DFT results

At the r²SCAN with HSE06 band edges level, Ga on Ta's site in ferroelectric LiTaO3 (R3c) shows a zero-phonon line (ZPL) for electron capture at q = +3 of 4.04 eV, a relaxation energy for electron capture in charge state +3 of 1.67 eV and a luminescence band width at 300 K for capture of an electron by the defect with charge +3 of 0.88 eV.
According to DFT (PBEsol), the band of the antisymmetric C-H stretch of CH2 bonded to C and S (mixed with the antisymmetric C-H stretch of CH3 bonded to C; one mode per cell) at the reacting site after the step OH* + EtSH → SEt* + H2O on HfO2(-111) (monoclinic, hydroxylated, terminal OH 2.3/nm², bridging OH 2.3/nm²) (A_cell = 1.3 nm²) (remark: not checked against measurements; the product may have lower forms) has an IIR per cell (E ⊥ surface) of 2.0 km/mol.
According to r2SCAN meta-GGA, the vacancy-N pair (VO–NO) in monoclinic InGaZnO4 (P2/m) (cation-ordered structure, O site coordinated by 2 Ga + 2 Zn (mean distance 1.99 Å) and O site coordinated by 2 Ga + 2 Zn (mean distance 1.99 Å), total magnetic moment 1 μB for q = +2 and 0 μB for q = +1, metastable configuration at q = +2) (remark: the pair isn't bound at some charges; one charge would lose its carrier to a band) has a ΔQ (+2/+1) of 1.99 amu^½ Å and a largest single-atom relaxation between charge states +2 and +1 of 0.13 Å.
At the harmonic transition-state theory on optB88-vdW//rev-vdW-DF2 level, the reaction CH3F* → CH3* + F* on Rh(211) (remark: the same calculation in rev-vdW-DF2 missed its lab check on barriers) shows a log10 k_fwd (s⁻¹) at 200 °C of 1.8, a log10 k_fwd (s⁻¹) at 300 °C of 3.4, a log10 k_fwd (s⁻¹) at 400 °C of 4.6, a log10 of the backward rate constant in site⁻¹ s⁻¹ at 300 °C and unit coverages of -5.7 and a log10 γ at 300 °C, γ = reaction probability per gas-surface collision of -7.7.
According to scalar-relativistic CCSD(T), a single gas-phase pair of neutral N and Tl atoms (lowest-energy electronic solution found, head-on encounter, energy as ECM) (remark: not checked against measurements; lacks spin-orbit coupling, which matters here) has a r_min at 1 eV of 1.676 Å, a r_min at 3 eV of 1.553 Å, a r_min at 10 eV of 1.365 Å, a r_min at 30 eV of 1.159 Å and a r_min at 100 eV of 0.911 Å.
According to r²SCAN+rVV10//rev-vdW-DF2, SiF2CH3* → SiFCH3* + F* on Ni/Si-terminated NiSi(111) (remark: the same calculation in rev-vdW-DF2 missed its lab check) has an intrinsic activation energy of the surface step, from the adsorbed reactant of 0.60 eV.
According to optB88-vdW//r²SCAN+rVV10, (cyclopentadienyl)tris(dimethylamido)hafnium adsorbed on a full inhibitor layer of pivalic acid (bound by tBuCOOH + OH* → C5H9O2* + H2O; 2.8 per nm²) on a-SiO2 with an OH site density of 4.1 sites/nm² (slab cell with a surface area of 1.45 nm²) (remark: not checked against measurements; one patch of a glass that a learned potential made; the slab has a lower form) has an energy of molecular adsorption, with negative values meaning bound of -1.27 eV.
According to r²SCAN+rVV10, w-Al0.75Sc0.25N:La with La at 16.7% of cation sites ((0001) film, in-plane biaxial strain +3%, a single quasi-random Al28Sc12La8N48 configuration) has a cell volume per cation of 26.09 Å^3, a c/a lattice parameter ratio of 1.449, an internal parameter u averaged over the cell of 0.4082 and a mean biaxial stress (tension positive) of 5.3 GPa.
At the RPBE ΔSCF on r²SCAN+rVV10 geometries level, an Al atom (in C2H6Al; bonded to 2 C, and to 3 Ru of the surface) of the adsorbed product of the step AlMe3 → AlMe2* + Me* on pristine ruthenium (0001) substrate (adsorbate coverage of 0.99 per nm²) (remark: its lab check passed, but had no case like this; its calibration, in a metal, may not carry over; the product may have lower forms) shows an EB(Al 2p3/2) (EF = 0, calibrated to one experimental line) of 72.53 eV.
At the ωB97M(2)//PBE0-D3(BJ) level, the gas-phase reaction GaMe2(hfac) → GaMe2 + hfac (hfac: hexafluoroacetylacetonato) (remark: not checked against measurements) shows a bond dissociation energy at 298 K (as an enthalpy) of 482.8 kJ/mol.
According to r2SCAN meta-GGA, an In atom (bonded to 5 O at 2.05 to 2.30 Å) in amorphous In-Ga oxide (In:Ga = 3:1) (defect-free, quenched sample 4) (remark: such values missed their lab check, which had only other elements; a learned potential made the glass) has a ¹¹⁵In nuclear quadrupole coupling constant (C_Q) of -148 MHz and an asymmetry ηQ of the quadrupole coupling tensor of 0.20.
At the r²SCAN-D4//PBE0-D3(BJ) level, the gas-phase reaction Si(vinyl)Cl3 → SiHCl3 + C2H2 (remark: not checked against measurements) shows a ΔH^‡(298 K), single step of 365.1 kJ/mol.
At the r2SCAN meta-GGA level, an O atom (bonded to 1 Ga and 3 Zn; 2.90 Å from the defect) at an O vacancy holding one H (charge +1; as H on metal; the missing O was bonded to 1 In and 3 Zn; nearest metals Zn at 1.7 Å, Zn at 1.9 Å, In at 2.2 Å, Zn at 2.5 Å and Ga at 3.6 Å) in amorphous oxide with a metal composition of In:Ga:Zn = 1:1:4 (remark: not checked against measurements; a learned potential made the glass; without the cell's charged background, about 0.2 eV higher per unit of positive charge; with the core hole its sign may differ) shows an initial-state O 1s core-level binding energy shift relative to the O average in the defect-free film of 0.18 eV and a ΔEB(O 1s, initial state) with respect to the same site in the defect-free cell of 0.08 eV.
According to HSE06 on r²SCAN geometries, an O atom (bonded to 4 Ga; 2.96 Å from the defect) at an O vacancy holding one H (charge +1; as H on metal; the missing O was bonded to 3 Ga; nearest metals Ga at 1.9 Å, Ga at 2.2 Å, Ga at 2.3 Å, Ga at 3.3 Å and Ga at 3.7 Å) in Ga2O3 with an amorphous structure (remark: such values missed their lab check; a learned potential made the glass) has a C_Q(¹⁷O) of 2.46 MHz.
According to ωB97M-V/C-PCM//B3LYP-D4, the aqueous oxidation of the Si-H bond of SiH(GeH3)F-H (a cluster model of SiGe) by H2O2 (3 further explicit waters, etchant at 1 mol/L, multistep oxidation) (remark: this method missed its lab check; the change with temperature is unreliable) has a log10 k (Eyring, per bond, k in s⁻¹, 80 °C, 1 M etchant) of -4.2.
According to scalar-relativistic r²SCAN, a single gas-phase pair of neutral Mg and Sr atoms (lowest state found, V(r)/(Z_1Z_2e²/4πε_0r)) (remark: not checked against measurements) has a φ(r = 1.8 Å) of 0.00211, a φ(r = 2 Å) of 0.00147, a φ(r = 2.2 Å) of 0.00108, a φ(r = 2.4 Å) of 0.000777, a φ(r = 2.6 Å) of 0.000524 and a φ(r = 2.8 Å) of 0.000360.